Simulation summary

Within r2SCAN on r2SCAN+rVV10 geometries, intact adsorbed HCOOH on a-SiO2 (4.1 OH/nm²) (coverage 0.69 per nm²) (remark: one small patch, and a learned potential made the glass; the surface is metastable, as it has a lower form) is found to have a shift of the vacuum level by the adsorbate (relative to the adsorbate-free surface) of 0.22 eV.